- Co4NiRu3 in C222, #21: DFT-HSE06 density of states within about 0.2 eV of the Fermi level 0.430 states/eV per atom, spin polarisation near the Fermi level -13.80 %, largest spin moment on one atom 2.274 μB
- Fr2CuCl5 in P4/mmm: AM05 density of states within about 0.2 eV of the Fermi level 0.590 states/eV per atom, spin polarisation near the Fermi level 33.89 %, largest spin moment on one atom 0.212 μB
- Mo3Ti5 in P4/mmm, #123: r²SCAN-L density of states within about 0.2 eV of the Fermi level 1.632 states/eV per atom
- AgGaY4 in P4/mmm, #123: DFT-PBEsol density of states within about 0.2 eV of the Fermi level 1.282 states/eV per atom, shear modulus (Hill average) 28.25 GPa, Young's modulus (Hill average) 72.52 GPa, elastic constant C11 83.30 GPa, elastic constant C12 35.54 GPa, elastic constant C13 46.91 GPa
- GeIrTa in P-6m2, #187: DFT-PBEsol density of states within about 0.2 eV of the Fermi level 0.272 states/eV per atom, Drude plasma energy (mean over directions) 3.824 eV, Drude plasma energy (in the basal plane) 3.908 eV, Drude plasma energy (along c) 3.650 eV, resistivity times mean free path, ρλ (mean over directions) 20.76 10⁻¹⁶ Ω m², resistivity times mean free path, ρλ (in the basal plane) 21.04 10⁻¹⁶ Ω m²
- Sb2ScSi2Zr in P4mm, #99: WC density of states within about 0.2 eV of the Fermi level 0.460 states/eV per atom
- AlAuY4Zn2 in R-3m, #166: DFT-HSE06 density of states within about 0.2 eV of the Fermi level 0.470 states/eV per atom
- FeNiPt2 in P4/mmm, #123, -2.25% uniaxial strain along [001], other dimensions held: r²SCAN+rVV10 density of states within about 0.2 eV of the Fermi level 0.591 states/eV per atom, mean Fermi velocity 4.333 10⁵ m/s, spin polarisation near the Fermi level -55.79 %, largest spin moment on one atom 3.421 μB
- Lu2SeSi in R-3m, #166: DFT (LDA) density of states within about 0.2 eV of the Fermi level 0.231 states/eV per atom, mean Fermi velocity 5.099 10⁵ m/s
- Cu2InRh in P4/mmm, #123: DFT-PBEsol density of states within about 0.2 eV of the Fermi level 0.250 states/eV per atom, mean Fermi velocity 6.562 10⁵ m/s, shear modulus (Hill average) 71.00 GPa, Young's modulus (Hill average) 186.3 GPa, elastic constant C11 235.8 GPa, elastic constant C12 152.7 GPa
- CuInSn in P21/m: DFT (LDA) density of states within about 0.2 eV of the Fermi level 0.300 states/eV per atom
- Y2MoAl3 in R-3m, on the lattice of Sc2MoAl3: optB88-vdW density of states within about 0.2 eV of the Fermi level 0.694 states/eV per atom